Computed values

rev-vdW-DF2 predicts that AlH2(EtCp) adsorbed on Al-terminated RuAl(100) (remark: this method missed its lab check on binding energies) has a ΔG_ads (harmonic approximation, 200 °C, 10 Pa) of -1.14 eV, a ΔG_ads (harmonic approximation, 300 °C, 10 Pa) of -0.84 eV and a ΔG_ads (harmonic approximation, 400 °C, 10 Pa) of -0.55 eV.
rev-vdW-DF2 gives adsorbed Cl atom on Ir(111) (remark: this method missed its lab check on binding energies) a ΔG_ads (harmonic approximation, 200 °C, 10 Pa) of -2.22 eV, a ΔG_ads (harmonic approximation, 300 °C, 10 Pa) of -2.01 eV and a ΔG_ads (harmonic approximation, 400 °C, 10 Pa) of -1.80 eV.
optB88-vdW//rev-vdW-DF2 gives adsorbed CH3Cl on the Si-terminated (011) surface of MnP-type RhSi (axis convention b < a < c) (remark: the same calculation in rev-vdW-DF2 missed its lab check on binding energies) a ΔG_ads (harmonic approximation, 200 °C, 10 Pa) of 0.58 eV, a ΔG_ads (harmonic approximation, 300 °C, 10 Pa) of 0.78 eV and a ΔG_ads (harmonic approximation, 400 °C, 10 Pa) of 0.98 eV.
rev-vdW-DF2 predicts that cyclo[CH2CH2CH2CH2CH2] adsorbed on Ni(111) (remark: this method missed its lab check on binding energies) has a ΔG_ads (harmonic approximation, 200 °C, 10 Pa) of 0.60 eV, a ΔG_ads (harmonic approximation, 300 °C, 10 Pa) of 0.83 eV and a ΔG_ads (harmonic approximation, 400 °C, 10 Pa) of 1.06 eV.
RPBE//rev-vdW-DF2 gives adsorbed MoI3 on the Mo–Si-terminated t-MoSi2(110) surface (t = tetragonal) (remark: the same calculation in rev-vdW-DF2 missed its lab check on binding energies) a ΔG_ads (harmonic approximation, 200 °C, 10 Pa) of -2.32 eV, a ΔG_ads (harmonic approximation, 300 °C, 10 Pa) of -2.02 eV and a ΔG_ads (harmonic approximation, 400 °C, 10 Pa) of -1.72 eV.
r2SCAN+rVV10//rev-vdW-DF2 gives CH3NH2 adsorbed on CoSi(100) exposing both Co and Si atoms (remark: the same calculation in rev-vdW-DF2 missed its lab check on binding energies; the slab's lower magnetic state isn't used) a ΔG_ads (harmonic approximation, 200 °C, 10 Pa) of -0.32 eV, a ΔG_ads (harmonic approximation, 300 °C, 10 Pa) of -0.07 eV and a ΔG_ads (harmonic approximation, 400 °C, 10 Pa) of 0.17 eV.
r2SCAN+rVV10//rev-vdW-DF2 gives Al(C2H5)2Cp adsorbed on Al-terminated Al3Ta(110) (remark: the same calculation in rev-vdW-DF2 missed its lab check on binding energies; some starts fell apart, so it may be short-lived) a ΔG_ads (harmonic approximation, 200 °C, 10 Pa) of 0.51 eV, a ΔG_ads (harmonic approximation, 300 °C, 10 Pa) of 0.79 eV and a ΔG_ads (harmonic approximation, 400 °C, 10 Pa) of 1.06 eV.
optB88-vdW//rev-vdW-DF2 gives the CH3 adsorbate on Ru(0001) (remark: the same calculation in rev-vdW-DF2 missed its lab check on binding energies) a ΔG_ads (harmonic approximation, 200 °C, 10 Pa) of -1.12 eV, a ΔG_ads (harmonic approximation, 300 °C, 10 Pa) of -0.87 eV and a ΔG_ads (harmonic approximation, 400 °C, 10 Pa) of -0.63 eV.
optB88-vdW//rev-vdW-DF2 predicts that Al(CH3CH(CH2)CH3)2(iPr-amd) adsorbed on Al-terminated θ-CuAl2(001) (iPr-amd: N,N'-diisopropylacetamidinate) (remark: the same calculation in rev-vdW-DF2 missed its lab check on binding energies) has a ΔG_ads (harmonic approximation, 200 °C, 10 Pa) of 0.15 eV, a ΔG_ads (harmonic approximation, 300 °C, 10 Pa) of 0.45 eV and a ΔG_ads (harmonic approximation, 400 °C, 10 Pa) of 0.75 eV.
optB88-vdW//rev-vdW-DF2 gives adsorbed CH3 on the Al-terminated γ-TiAl(110) surface (remark: the same calculation in rev-vdW-DF2 missed its lab check on binding energies) a ΔG_ads (harmonic approximation, 200 °C, 10 Pa) of -0.75 eV, a ΔG_ads (harmonic approximation, 300 °C, 10 Pa) of -0.54 eV and a ΔG_ads (harmonic approximation, 400 °C, 10 Pa) of -0.32 eV.
rev-vdW-DF2 predicts that Al(2,4-pentanedionato)(CH3)2 adsorbed on the (0001) face of Co (acac: acetylacetonate) (remark: this method missed its lab check on binding energies) has a ΔG_ads (harmonic approximation, 200 °C, 10 Pa) of 0.26 eV, a ΔG_ads (harmonic approximation, 300 °C, 10 Pa) of 0.59 eV and a ΔG_ads (harmonic approximation, 400 °C, 10 Pa) of 0.92 eV.
r2SCAN+rVV10//rev-vdW-DF2 predicts that Co(CO)4 adsorbed on CoSi2(110) exposing both Co and Si atoms (remark: the same calculation in rev-vdW-DF2 missed its lab check on binding energies; a pose with a barely broken bond is lower; some starts fell apart, so it may be short-lived) has a ΔG_ads (harmonic approximation, 200 °C, 10 Pa) of -0.53 eV, a ΔG_ads (harmonic approximation, 300 °C, 10 Pa) of -0.22 eV and a ΔG_ads (harmonic approximation, 400 °C, 10 Pa) of 0.08 eV.
r2SCAN+rVV10//rev-vdW-DF2 predicts that SiH3N(CH3)2 adsorbed on Mo(111) (remark: the same calculation in rev-vdW-DF2 missed its lab check on binding energies; some starts fell apart, so it may be short-lived) has a ΔG_ads (harmonic approximation, 200 °C, 10 Pa) of -1.25 eV, a ΔG_ads (harmonic approximation, 300 °C, 10 Pa) of -0.96 eV and a ΔG_ads (harmonic approximation, 400 °C, 10 Pa) of -0.69 eV.
optB88-vdW//rev-vdW-DF2 gives CH4 adspecies on the Si termination of C54 TiSi2(111) (remark: the same calculation in rev-vdW-DF2 missed its lab check on binding energies) a ΔG_ads (harmonic approximation, 200 °C, 10 Pa) of 0.62 eV, a ΔG_ads (harmonic approximation, 300 °C, 10 Pa) of 0.77 eV and a ΔG_ads (harmonic approximation, 400 °C, 10 Pa) of 0.92 eV.
optB88-vdW//rev-vdW-DF2 gives HMe-amd adsorbed on Ru/Si-terminated CsCl-type RuSi(110) (HMe-amd: N,N'-dimethylacetamidine) (remark: the same calculation in rev-vdW-DF2 missed its lab check on binding energies) a ΔG_ads (harmonic approximation, 200 °C, 10 Pa) of 0.04 eV, a ΔG_ads (harmonic approximation, 300 °C, 10 Pa) of 0.32 eV and a ΔG_ads (harmonic approximation, 400 °C, 10 Pa) of 0.60 eV.
optB88-vdW//rev-vdW-DF2 gives MoI4* on Si-terminated Mo5Si3(110) (remark: the same calculation in rev-vdW-DF2 missed its lab check on binding energies; some starts fell apart, so it may be short-lived) a ΔG_ads (harmonic approximation, 200 °C, 10 Pa) of -2.09 eV, a ΔG_ads (harmonic approximation, 300 °C, 10 Pa) of -1.79 eV and a ΔG_ads (harmonic approximation, 400 °C, 10 Pa) of -1.49 eV.